Computed values

ordered Ge1.5Si1.5C (space group Pm) by r2SCAN => reflectance R at λ = 589 nm 36.98 %, RI at 589 nm 4.013, absorption index k at 589 nm 0.584, RI at 193 nm 1.521, absorption index k at 193 nm 2.891
MgZn3Cd2S4Se2 (space group P1) by SCAN0 => reflectance R at λ = 589 nm 14.50 %, RI at 589 nm 2.230, absorption index k at 589 nm 0.000, RI at 193 nm 2.993, absorption index k at 193 nm 1.103
Y2LuAlN (space group P4/mmm) by r2SCAN => reflectance R at λ = 589 nm 54.64 %, RI at 589 nm 3.535, absorption index k at 589 nm 3.257, RI at 193 nm 1.200, absorption index k at 193 nm 1.744
NbWV2S5Te3 (space group Pm) by r2SCAN+D3(BJ) => reflectance R at λ = 589 nm 40.13 %, RI at 589 nm 3.777, absorption index k at 589 nm 1.554, RI at 193 nm 1.521, absorption index k at 193 nm 1.821
Mg4Zr2Ag3AuGa4 (space group Pm) by r2SCAN => reflectance R at λ = 589 nm 46.48 %, RI at 589 nm 3.371, absorption index k at 589 nm 2.468, RI at 193 nm 0.845, absorption index k at 193 nm 1.856
B1 Pt1 (space group Fmmm) by LAK => reflectance R at λ = 589 nm 40.17 %, RI at 589 nm 3.631, absorption index k at 589 nm 1.682, RI at 193 nm 1.558, absorption index k at 193 nm 1.960
Ga1 Hf2 In4 (space group P4/mbm), neutral missing gallium atom (VGa), 28-atom cell by PBEsol => reflectance R at λ = 589 nm 56.61 %, RI at 589 nm 3.361, absorption index k at 589 nm 3.460, RI at 193 nm 0.803, absorption index k at 193 nm 2.487
Pd4 W1 (space group I4/m) by r2SCAN => reflectance R at λ = 589 nm 64.94 %, absorption index k at 589 nm 4.578, RI at 193 nm 0.893, absorption index k at 193 nm 2.071
Cu1 Ga1 In1 O4 (space group Cm) by r2SCAN => reflectance R at λ = 589 nm 10.12 %, RI at 589 nm 1.918, absorption index k at 589 nm 0.144, RI at 193 nm 1.930, absorption index k at 193 nm 0.511
Al4 Hf1 Ta1 (space group F-43m) by MS0 => reflectance R at λ = 589 nm 54.65 %, RI at 589 nm 4.228, absorption index k at 589 nm 3.156, RI at 193 nm 1.378, absorption index k at 193 nm 2.666
Au3 Cu2 Sn1 (space group P1) by r2SCAN (remark: doubtful: the cells may differ in a second way, such as a distortion that only some of them made, so their differences needn't come from the stated change) => reflectance R at λ = 589 nm 68.79 %, RI at 589 nm 1.920, absorption index k at 589 nm 4.011, RI at 193 nm 1.326, absorption index k at 193 nm 1.741
Ga3 Hf1 (space group Fmmm) by AM05 => reflectance R at λ = 589 nm 59.96 %, RI at 589 nm 5.638, absorption index k at 589 nm 3.502, RI at 193 nm 0.999, absorption index k at 193 nm 2.814